3C-SiC:In (F-43m, 0.926% of C sites, [In] = 4.5×10²⁰ cm⁻³), periodically repeated neutral dopants, lattice constants fixed at the undoped r2SCAN values, no SOC / LAK on r2SCAN geometries (remark: not checked against measurements) / calculated mean energy of the minority-spin In p level in the gap (above the valence band edge) 1.65 eV / calculated bottom of the minority-spin In p level in the gap (above the valence band edge) 1.59 eV / calculated top of the minority-spin In p level in the gap (above the valence band edge) 1.69 eV / filling of the minority-spin In p level in the gap 67 % / share on In of the minority-spin In p level in the gap 31 %